Simulation summary

Within rev-vdW-DF2, RhCl on CN-precovered Rh(111) (2.0 CN/nm²) (surface cell area 1.01 nm²) is found to have a shortest adsorbate-surface Rh-Rh bond length of 2.63 Å, a shortest Cl–Rh bond length between adsorbate and surface of 2.37 Å and an adsorbate Rh–Cl bond length of 2.43 Å.